TiPtAl5 [P4/mmm] was studied in r²SCAN, where its lattice parameter a equals 4.160 Å and its c-axis lattice parameter equals 6.604 Å.

KBr [R3m] was studied in HSE, where its lattice parameter a equals 4.607 Å, its c-axis lattice parameter equals 24.28 Å, its density equals 2.657 g/cc, its mean nearest-neighbour (NN) spacing equals 3.326 Å and its mean interatomic distance between potassium and its 6 nearest neighbouring atoms equals 3.342 Å. Experiment gives KBr (cubic, Fm-3m) a density of 2.75 g/cm³ (specific gravity).

Within r²SCAN, an iodine atom occupying a chlorine lattice site (I_Cl) in Ba2NCl [R-3m] (1 in 7) is found to have a lattice parameter a of 4.121 Å, a c-axis lattice parameter of 23.20 Å, a mean dopant–neighbour distance over the 6 closest atoms of 3.463 Å and a relative change in volume per atom of 2.336 %.

Sb substituting for Sn in Ti2ZnSn [P4/mmm] (1 in 8) was studied in r²SCAN, where its lattice parameter a equals 4.054 Å, its c-axis lattice parameter equals 4.147 Å, its mean dopant–neighbour distance over the 12 closest atoms equals 2.896 Å and its relative change in volume per atom equals 0.000 %.

Within r²SCAN, Pd substituting for Cu in AgCuNiSn [Ama2] (1 in 8) is found to have a lattice parameter a of 4.353 Å, a b lattice parameter of 8.903 Å, a c-axis lattice parameter of 6.255 Å, a mean dopant–neighbour distance over the 11 closest atoms of 2.778 Å and a relative change in volume per atom of 0.641 %.

Within r²SCAN, a phosphorus atom occupying a silicon lattice site (P_Si) in ordered Ge0.875Si0.125 [P1] (1 in 4) is found to have a lattice parameter a of 4.002 Å, a b lattice parameter of 6.917 Å, a c-axis lattice parameter of 6.936 Å, a mean dopant–neighbour distance over the 4 closest atoms of 2.427 Å and a relative change in volume per atom of 0.854 %.

Ge substituting for B in Al2BP2As [I-4m2] (1 in 5) was studied in GGA-PBEsol, where its lattice parameter a equals 3.716 Å, its c-axis lattice parameter equals 16.14 Å, its mean dopant–neighbour distance over the 4 closest atoms equals 2.495 Å and its relative change in volume per atom equals 3.347 %.

Within r²SCAN, La2ZnGa3Al4 [P-4m2] is found to have a lattice parameter a of 4.361 Å and a c-axis lattice parameter of 10.67 Å.

A cobalt atom occupying a ruthenium lattice site (Co_Ru) in MoRu2Ni [P4/mmm] (1 in 16) was studied in r²SCAN, where its lattice parameter a equals 3.797 Å, its c-axis lattice parameter equals 3.648 Å, its mean dopant–neighbour distance over the 12 closest atoms equals 2.637 Å and its relative change in volume per atom equals -0.572 %.

Zn substituting for Ga in Ta5GaSi2 [Fmmm] (1 in 4) was studied in r²SCAN, where its lattice parameter a equals 9.302 Å, its b lattice parameter equals 9.301 Å, its c-axis lattice parameter equals 11.89 Å, its mean dopant–neighbour distance over the 10 closest atoms equals 2.781 Å and its relative change in volume per atom equals -0.043 %.

Within r²SCAN, bcc Fe is found to have a lattice parameter a of 2.863 Å. In the lab, Fe (Im-3m) shows a = 2.866 Å (bcc, polycrystal, 298 K, high-purity vacuum-melted iron).

Within GGA-PBEsol, Co2Ni2GeSi3 [Fmm2] is found to have a lattice parameter a of 5.841 Å, a b lattice parameter of 6.642 Å, a c-axis lattice parameter of 9.449 Å, a density of 7.106 g/cc, a mean nearest-neighbour (NN) spacing of 2.342 Å and a separation of the closest pair of atoms of 2.326 Å.

Hf2GaN [R-3m] was studied in r²SCAN, where its lattice parameter a equals 3.196 Å, its c-axis lattice parameter equals 20.74 Å, its density equals 11.97 g/cc, its mean nearest-neighbour (NN) spacing equals 2.393 Å and its mean interatomic distance between gallium and its 12 nearest neighbouring atoms equals 3.032 Å.

Within HSE, Pb2SnSTe2 [P3m1] is found to have a lattice parameter a of 4.435 Å, a c-axis lattice parameter of 10.97 Å, a density of 7.291 g/cc, a mean nearest-neighbour (NN) spacing of 3.054 Å and a separation of the closest pair of atoms of 2.935 Å.

Within r²SCAN, Ta substituting for Zr in Zr2Ti3Ir [R-3m] (1 in 8) is found to have a lattice parameter a of 5.556 Å, a c-axis lattice parameter of 12.19 Å, a mean dopant–neighbour distance over the 16 closest atoms of 3.150 Å and a relative change in volume per atom of -1.171 %.

Zr4TiZn [Cmmm] was studied in r²SCAN, where its lattice parameter a equals 4.383 Å, its b lattice parameter equals 12.97 Å, its c-axis lattice parameter equals 4.342 Å, its density equals 6.432 g/cc, its mean nearest-neighbour (NN) spacing equals 2.994 Å and its separation of the closest pair of atoms equals 2.987 Å.

Within r²SCAN, Te substituting for Sb (site 1 of 7) in In2Ga5Sb7 [Cm] (14.3% Te) is found to have a lattice parameter a of 14.76 Å, a b lattice parameter of 4.492 Å, a c-axis lattice parameter of 13.35 Å, a mean dopant–neighbour distance over the 4 closest atoms of 2.847 Å and a relative change in volume per atom of 2.959 %.

Within r²SCAN, Ga substituting for Ge (site 6 of 8) in SnGe8Si3 [P1] (1 in 16) is found to have a lattice parameter a of 4.003 Å, a b lattice parameter of 6.979 Å, a c-axis lattice parameter of 10.67 Å, a mean dopant–neighbour distance over the 4 closest atoms of 2.422 Å and a relative change in volume per atom of 0.069 %.

Ba6GaSb2 [P-62m] was studied in r²SCAN, where its lattice parameter a equals 9.129 Å, its c-axis lattice parameter equals 5.267 Å, its density equals 4.967 g/cc, its mean nearest-neighbour (NN) spacing equals 3.587 Å and its mean interatomic distance between antimony and its 9 nearest neighbouring atoms equals 3.689 Å.

A lead atom occupying an indium lattice site (Pb_In) (site 2 of 3) in ordered InP0.5As0.5 [I2_12_12_1] (1 in 16) was studied in r²SCAN, where its lattice parameter a equals 6.039 Å, its b lattice parameter equals 6.043 Å, its c-axis lattice parameter equals 24.10 Å, its mean dopant–neighbour distance over the 4 closest atoms equals 2.745 Å and its relative change in volume per atom equals 1.514 %.

Au substituting for Ga in Ga2S2Te [I41md] (1 in 12) was studied in r²SCAN, where its lattice parameter a equals 7.158 Å, its c-axis lattice parameter equals 10.27 Å, its mean dopant–neighbour distance over the 4 closest atoms equals 2.544 Å and its relative change in volume per atom equals 0.869 %.

Within r²SCAN, CrAu4 [I4/m] is found to have a lattice parameter a of 6.497 Å, a c-axis lattice parameter of 4.067 Å, a density of 16.25 g/cc, a mean nearest-neighbour (NN) spacing of 2.867 Å and a mean interatomic distance between chromium and its 12 nearest neighbouring atoms of 2.888 Å.

Within r²SCAN, a gallium atom occupying a tantalum lattice site (Ga_Ta) in cubic perovskite KTaO3 (1 in 8) is found to have a lattice parameter a of 3.989 Å, a mean dopant–neighbour distance over the 6 closest atoms of 2.020 Å and a relative change in volume per atom of -0.127 %.

Nb3Te2 [Fmmm] was studied in r²SCAN+D3(BJ), where its lattice parameter a equals 4.938 Å, its b lattice parameter equals 4.941 Å, its c-axis lattice parameter equals 18.20 Å, its density equals 7.990 g/cc, its mean nearest-neighbour (NN) spacing equals 2.877 Å and its mean interatomic distance between tellurium and its 5 nearest neighbouring atoms equals 2.895 Å.

Within r²SCAN, a tantalum atom occupying an yttrium lattice site (Ta_Y) in YPdZn4 [F-43m] (1 in 4) is found to have a lattice parameter a of 7.223 Å, a mean dopant–neighbour distance over the 16 closest atoms of 2.964 Å and a relative change in volume per atom of -2.791 %.

Within r²SCAN, PtPd2Cu9 [P4/mmm] is found to have a lattice parameter a of 3.679 Å and a c-axis lattice parameter of 11.03 Å.

Within r²SCAN, a magnesium atom occupying a scandium lattice site (Mg_Sc) (site 2 of 2) in Sc4ZrPd5 [P4/mmm] (5% Mg) is found to have a lattice parameter a of 3.254 Å, a c-axis lattice parameter of 16.93 Å, a mean dopant–neighbour distance over the 8 closest atoms of 2.887 Å and a relative change in volume per atom of -0.556 %.

A tin atom occupying an indium lattice site (Sn_In) (site 2 of 3) in In3GaAl2As6 [Cm] (1 in 9) was studied in r²SCAN, where its lattice parameter a equals 13.87 Å, its b lattice parameter equals 4.167 Å, its c-axis lattice parameter equals 11.82 Å, its mean dopant–neighbour distance over the 4 closest atoms equals 2.678 Å and its relative change in volume per atom equals 0.892 %.

Within HSE, LaBiO4 [I4_1/a] is found to have a lattice parameter a of 5.521 Å, a c-axis lattice parameter of 11.72 Å, a density of 7.655 g/cc, a mean nearest-neighbour (NN) spacing of 2.082 Å and a mean interatomic distance between bismuth and its 4 nearest neighbouring atoms of 2.004 Å.

Nb4BSi [P4/mcc] was studied in r²SCAN, where its lattice parameter a equals 5.987 Å, its c-axis lattice parameter equals 5.018 Å, its density equals 7.579 g/cc, its mean nearest-neighbour (NN) spacing equals 2.461 Å and its separation of the closest pair of atoms equals 2.452 Å.

Mg3Ni8Sn [Cm] was studied in r²SCAN, where its lattice parameter a equals 8.289 Å, its b lattice parameter equals 4.786 Å and its c-axis lattice parameter equals 8.313 Å.

Within HSE, Si substituting for O (4-fold site) in BaZrO3 [I4/mcm] (1 in 24) is found to have a lattice parameter a of 6.035 Å, a c-axis lattice parameter of 8.394 Å, a mean dopant–neighbour distance over the 2 closest atoms of 2.513 Å and a relative change in volume per atom of 3.749 %.